{"compound": "SiH3Cl adsorbed on Si-terminated NiSi2(111) precovered with 1.7 PF3 per nm²", "system": "1.15 nm² cell", "method": "rev-vdW-DF2", "remark": "this method missed its lab check on clean surfaces", "surface binding energy of the adsorbate, E_b (negative if bound) [eV]": -0.32, "adsorption energy penalty vs. the clean surface (positive = weaker binding) [eV]": -0.03}
{"compound": "Ir(100) with adsorbed BH2OC(CF3)(CHC(CF3)(O))", "method": "rev-vdW-DF2", "remark": "this method missed its lab check; a lower, chelated state may have been missed; some starts fell apart, so it may be short-lived", "surface binding energy of the adsorbate, E_b (negative if bound) [eV]": -1.80, "formation energy, gas references BH3, H2O, CH4, HF and H2 [eV]": 6.38}
{"compound": "O3 on Rh(211) in the presence of preadsorbed EtCp (1.7 ligands/nm²)", "system": "surface cell area 1.78 nm²", "method": "rev-vdW-DF2", "remark": "this method missed its lab check on clean surfaces; includes a transfer of charge that depends on the cell, and is probably overstated; an adsorbed state may be short-lived; only a state on top of the layer, and a chemisorbed one may have been missed; it may split as it lands", "surface binding energy of the adsorbate, E_b (negative if bound) [eV]": -0.83}
{"compound": "HCOOH adsorbed on Ru(0001) precovered with 11.8 F per nm²", "system": "1.02 nm² cell", "method": "r2SCAN+rVV10//rev-vdW-DF2", "remark": "the same calculation in rev-vdW-DF2 missed its lab check on clean surfaces", "surface binding energy of the adsorbate, E_b (negative if bound) [eV]": -1.48, "adsorption energy penalty vs. the clean surface (positive = weaker binding) [eV]": -0.46}
{"compound": "Al(CH2CHCH2)(N(CH3)2)2 adsorbed on Al-terminated Ni2Al3(10-11)", "method": "RPBE//rev-vdW-DF2", "remark": "the same calculation in rev-vdW-DF2 missed its lab check", "surface binding energy of the adsorbate, E_b (negative if bound) [eV]": -1.45, "ΔE_f [Al(s), CH4(g), NH3(g), H2(g) reference] [eV]": 6.50}
{"compound": "aniline adsorbed on hydroxylated α-Al2O3(1-102), with 4.1 terminal OH and 4.1 bridging OH per nm²", "system": "coverage 0.82 × 10¹⁴ cm⁻², molecular state", "method": "HSE06-D3//r2SCAN+rVV10", "remark": "not checked against measurements", "adsorption energy, negative when adsorption is favourable [eV]": -2.13}
{"compound": "RuO4/Si(100)-(2×1)-F (one F bonded to each dimer atom)", "system": "coverage 0.85 × 10¹⁴ cm⁻², molecular state", "method": "ωB97M-V//r2SCAN+rVV10", "remark": "not checked against measurements; at best metastable, as a reacted form is lower in r2SCAN+rVV10", "adsorption energy, negative when adsorption is favourable [eV]": -0.53}
{"compound": "NH2 on the Cu(100) surface with a c(2×2) layer of Cl adatoms at fourfold hollow sites, 0.5 ML", "system": "coverage 0.99 × 10¹⁴ cm⁻², molecular state", "method": "r2SCAN+rVV10", "remark": "not checked against measurements; a bond of the surface opens", "adsorption energy, negative when adsorption is favourable [eV]": -1.12}